B3LYP-D4/C-PCM gives the second transition state in the aqueous cleavage of the Si-H bond of Si(OH)-H on an edge of a ten-atom cage cut from silicon and capped with H, as on a (100) face (a cluster model of silicon) by OH⁻ with N(CH3)4⁺ (3 further explicit waters, etchant at 1 mol/L, its parts already together, associative path; at this point: Si-H breaks and H transfer) a silicon–hydrogen separation along the bond to the leaving group of 2.556 Å and a modulus of the imaginary frequency ω_i of 165 cm-1.
B3LYP-D4/C-PCM predicts that the first intermediate in the aqueous cleavage of the Si-H bond of SiH(GeH3)2-H (a cluster model of SiGe) by water (helped by NH3) (3 further explicit waters, etchant at 1 mol/L, associative path; at this point: adduct) has a silicon–hydrogen separation along the bond to the leaving group of 1.485 Å, an internuclear separation R(Si–O) of the new bond of 1.829 Å and an angle θ between the newly formed bond and the bond to the leaving group (LG) of 91 °.
B3LYP-D4/C-PCM predicts that the intermediate in the aqueous oxidation of the Si-H bond of SiH(GeH3)2-H (a cluster model of SiGe) by H2O2 with F⁻ (3 further explicit waters, etchant at 1 mol/L, its parts already together, multistep oxidation; at this point: adduct) has a silicon–hydrogen separation along the bond to the leaving group of 1.490 Å, an internuclear separation R(Si–O) of the new bond of 1.915 Å and an angle θ between the newly formed bond and the bond to the leaving group (LG) of 90 °.
B3LYP-D4/C-PCM gives the third transition state in the aqueous cleavage of the Si-H bond of SiH2(NH2)-H (a cluster model of hydrogen-rich nitride or polysilazane) by F⁻ (3 further explicit waters, etchant at 1 mol/L, associative path; at this point: Si-O forms) a silicon–hydrogen separation along the bond to the leaving group of 1.509 Å, a modulus of the imaginary frequency ω_i of 161 cm-1, a length of the partially formed Si-O bond of 2.508 Å and an angle between the incoming and leaving groups at the reaction center of 175 °.
ωB97X-D3(BJ) predicts that TS(Pt(CH₂CHCH₂)₂ + SiH₄ → PtH(CH₂CHCH₂)₂(SiH₃), gas-phase oxidative addition) (singlet path) has a breaking silicon–hydrogen bond distance of 1.54 Å, a MBO(Si–H) for the breaking bond of 0.78, a r_Pt–Si (forming bond) of 2.80 Å, a MBO(Pt···Si) for the bond being formed of 0.25, a r_Pt–H (forming bond) of 1.89 Å and a MBO(Pt···H) for the bond being formed of 0.18.
B3LYP-D4/C-PCM gives the second transition state in the aqueous cleavage of the Si-H bond of Si-H at a corner of a ten-atom cage cut from silicon and capped with H, as on a (111) face (a cluster model of silicon) by OH⁻ with N(CH3)4⁺ (3 further explicit waters, etchant at 1 mol/L, its parts already together, associative path; at this point: Si-H breaks) a silicon–hydrogen separation along the bond to the leaving group of 2.295 Å and a modulus of the imaginary frequency ω_i of 245 cm-1.
ωB97X-D3(BJ) predicts that an intermediate in the oxidative addition reaction RuH₂(PF₃)₃ + SiH₄ → RuH₃(SiH₃)(PF₃)₃ in the gas phase (singlet, with both the old and the new bonds) has a Si–H separation for the bond that undergoes scission in the reaction of 2.03 Å, a Mayer bond order of the Si–H bond broken in the reaction of 0.22, a r_Ru–Si (bond formed during the reaction) of 2.42 Å, a MBO(Ru–Si) for the bond formed during the reaction of 0.66, a r_Ru–H (bond formed during the reaction) of 1.64 Å and a MBO(Ru–H) for the bond formed during the reaction of 0.65.
B3LYP-D4/C-PCM gives the second intermediate in the aqueous cleavage of the Si-H bond of SiH(OH)2-H by F⁻ (3 further explicit waters, etchant at 1 mol/L, associative path; at this point: with the bond broken and a new group on the center) a silicon–hydrogen separation along the bond to the leaving group of 3.494 Å, an internuclear separation R(Si–F) of the new bond of 1.635 Å and an angle θ between the newly formed bond and the bond to the leaving group (LG) of 91 °.
B3LYP-D4/C-PCM predicts that the first transition state in the aqueous cleavage of the Si-H bond of SiH3-H by F⁻ with NH4⁺ (3 further explicit waters, etchant at 1 mol/L, its parts already together, associative path; at this point: Si-F forms) has a silicon–hydrogen separation along the bond to the leaving group of 1.484 Å, a modulus of the imaginary frequency ω_i of 94 cm-1, a length of the partially formed Si-F bond of 2.167 Å and an angle between the incoming and leaving groups at the reaction center of 81 °.
ωB97X-D3(BJ) predicts that the activated complex in the gas-phase protolytic reaction between SiHCl₂F and HF that yields SiCl₂F₂ and H₂ (singlet path) has a breaking silicon–hydrogen bond distance of 1.66 Å, a MBO(Si–H) for the breaking bond of 0.54, a breaking hydrogen–fluorine bond distance of 1.18 Å, a MBO(H–F) for the breaking bond of 0.38, a r_Si–F (forming bond) of 1.89 Å and a MBO(Si···F) for the bond being formed of 0.61.
ωB97X-D3(BJ) gives the product complex of the gas-phase ligand exchange SiH3N(CH3)2 + In(CH3)3 → SiH2(CH3)(N(CH3)2) + InH(CH3)2 (singlet) a Si–H separation for the bond that undergoes scission in the reaction of 3.20 Å, a Mayer bond order of the Si–H bond broken in the reaction of 0.03, an In–C separation for the bond that undergoes scission in the reaction of 3.68 Å, a Mayer bond order of the In–C bond broken in the reaction of 0.00, a r_Si–C (bond formed during the reaction) of 1.86 Å and a MBO(Si–C) for the bond formed during the reaction of 1.15.
B3LYP-D4/C-PCM gives the intermediate in the aqueous oxidation of the Si-H bond of SiF3-H by H2SO5 (3 further explicit waters, etchant at 1 mol/L, its parts already together, multistep oxidation; at this point: adduct) a silicon–hydrogen separation along the bond to the leaving group of 1.464 Å, an internuclear separation R(Si–O) of the new bond of 1.881 Å and an angle θ between the newly formed bond and the bond to the leaving group (LG) of 89 °.
ωB97X-D3(BJ) gives the transition state of the gas-phase ligand exchange SiH3N(CH3)2 + Si(CH3)3(N(CH3)2) → SiH2(N(CH3)2)2 + SiH(CH3)3 (singlet path) a breaking silicon–hydrogen bond distance of 1.89 Å, a MBO(Si–H) for the breaking bond of 0.30, a breaking silicon–nitrogen bond distance of 2.04 Å, a MBO(Si–N) for the breaking bond of 0.56, a r_Si–N (forming bond) of 1.84 Å and a MBO(Si···N) for the bond being formed of 0.74.
B3LYP-D4/C-PCM gives the second transition state in the aqueous oxidation of the Si-H bond of SiH(SiH3)(OH)-H (a cluster model of silicon) by HO2⁻ (3 further explicit waters, etchant at 1 mol/L, multistep oxidation; at this point: H-O forms, Si-H breaks, O-O breaks and H transfer) a silicon–hydrogen separation along the bond to the leaving group of 1.629 Å and a modulus of the imaginary frequency ω_i of 639 cm-1.
B3LYP-D4/C-PCM gives the first transition state in the aqueous cleavage of the Si-H bond of Si(OSiH3)(SiH3)2-H (a cluster model of silicon's native oxide) by NH2O⁻ (3 further explicit waters, etchant at 1 mol/L, associative path; at this point: Si-O forms and H transfer) a silicon–hydrogen separation along the bond to the leaving group of 1.482 Å, a modulus of the imaginary frequency ω_i of 256 cm-1, a length of the partially formed Si-O bond of 2.465 Å and an angle between the incoming and leaving groups at the reaction center of 76 °.